the gallium aluminum phosphide GaAl2P3 (space group Cc, #9) (+2% axial strain in the [100] direction) was studied in DD-PBE0, where its theoretical bandgap equals 2.11 eV.
Within MN12-SX, the rubidium lithium uranium oxide Rb2Li4UO6 (space group P-3m1, #164) is found to have a theoretical bandgap of 4.28 eV.
Within TPSS, the Fe-Ni compound FeNi (space group P4/mmm, #123) (with the lattice vectors of FePt) is found to have a theoretical bandgap of 0.00 eV.
Within HSE06, scheelite WSrO4 (space group I4_1/a, #88) (shear strain of +1.5% between the [001] and [100] directions) is found to have a theoretical bandgap of 5.95 eV.